[ωB97X-D3(BJ)] gaseous InMe3(C2H4)⁻, doublet, anion of: (ethylene)trimethylindium: zero-point energy = 4.188 eV
[ωB97X-D3(BJ)] gaseous IrBr(CO)2⁺, doublet, cation of: bromodicarbonyliridium: zero-point energy = 0.488 eV, lowest harmonic wavenumber = 57 cm-1, highest harmonic wavenumber = 2296 cm-1
[ωB97X-D3(BJ)] gaseous Hf(OEt)4, name: tetraethoxohafnium: zero-point energy = 7.653 eV
[ωB97X-D3(BJ)] gaseous Hf(EtCp)(NMe2), name: (dimethylamido)(ethylcyclopentadienyl)hafnium: zero-point energy = 6.053 eV
[ωB97X-D3(BJ)] gaseous IrO2Br⁻, doublet, anion of: bromodioxoiridium: zero-point energy = 0.168 eV
[ωB97X-D3(BJ)] gaseous SiH2MeCl, name: chloro(methyl)silane: zero-point energy = 1.519 eV, lowest harmonic wavenumber = 168 cm-1, highest harmonic wavenumber = 3158 cm-1
[ωB97X-D3(BJ)] gaseous Pt(PF3)4, name: tetrakis(trifluorophosphine)platinum: zero-point energy = 1.169 eV
[ωB97X-D3(BJ)] gaseous TaCl3(OMe)⁺, singlet, cation of: trichloro(methoxo)tantalum: zero-point energy = 1.268 eV
[ωB97X-D3(BJ)] gaseous AlBr3(SMe2)⁺, doublet, cation of: tribromo(dimethyl sulfide)aluminium: zero-point energy = 2.236 eV
[ωB97X-D3(BJ)] gaseous P(SH)3⁺, doublet, cation of: tris(sulfanyl)phosphine: zero-point energy = 0.855 eV, lowest harmonic wavenumber = 156 cm-1, highest harmonic wavenumber = 2707 cm-1
[ωB97X-D3(BJ)] gaseous PMe2⁻, singlet, anion of: dimethylphosphorus: zero-point energy = 1.986 eV
[ωB97X-D3(BJ)] gaseous SiHClBrI⁻, doublet, anion of: bromochloroiodosilane: zero-point energy = 0.309 eV, lowest harmonic wavenumber = 69 cm-1, highest harmonic wavenumber = 2186 cm-1